crystal  symmetry  functional  remark  transverse elastic wave velocity in the polycrystal [km/s]  Debye temperature from elastic wave velocities [K]
ordered Rb₀.₇₅K₀.₂₅CuO  Imm2  MACE-MPA-0 (machine-learned potential)  -  1.622  188.6
Na₂HgBr₂I₂  P1  GGA-PBEsol  -  0.608  60.65
Ni₂PdSe₄  Cmmm  GGA-PBEsol  -  1.896  246.1
AgHg₂InSeS₃  Cm  GGA-PBEsol  -  1.539  175.9
ScCuSnS₃  P2₁/m  r²SCAN  -  2.447  298.4
CuAu₃I₄  P4̄3m  PET-OMAD-S+D3(BJ) (machine-learned potential)  -  1.064  116.1
CaAuSi  Pmma  GGA-PBEsol  -  1.931  232.1
Mg3ZnCl8  C2  r²SCAN  doubtful: it relaxed to a cell whose proportions differ from the given one's by over 8%  1.434  155.6
Ga₂AlBN₄  P4̄2m  SOGGA  -  5.234  816.1
ZnTa2O6  Imm2  GGA-PBEsol  -  3.163  459.8
ordered K₀.₅Rb₁.₅BrClF₂  Amm2  SevenNet-l3i5 (machine-learned potential)  -  1.316  145.5
Ra₄TeSeF₄  Cmmm  SOGGA  -  1.620  180.4
Rh₁₀SnPb  C2/m  PET-OMAD-S (machine-learned potential)  -  2.846  387.1
Co₅NiPt₃  P31m  EAM (force field)  -  2.029  294.5
ordered LiNi₂As₀.₅P₁.₅  Amm2  PET-OMat-S (machine-learned potential)  -  2.563  360.0
KNa₂TlBr₂Cl₂  P2/m  PET-OMat-S+D3(BJ) (machine-learned potential)  -  1.671  181.3
La₂PdCu  Amm2  GGA-PBEsol  -  1.343  156.1
Na₃VS₂Se₂  Fmm2  GGA-PBEsol  -  1.696  200.4
CuAgGa₄As₂S₄  C222  PET-MAD-S 1.6 (machine-learned potential)  -  2.505  301.6
BaAu₂SnS₂Se₂  C2  r²SCAN  -  1.268  139.1
NbAu  Cmme  DFT-LDA  -  1.642  216.1
Ti₂Ir₂Rh₃Pt  Fmmm  PET-MAD-S 1.6 (machine-learned potential)  -  3.186  434.2
Sc₃Zr₂TiCo₆  Cmmm  PET-OMat-S (machine-learned potential)  -  2.851  382.0
GeSi₅  Imm2  GGA-PBEsol  -  4.568  550.6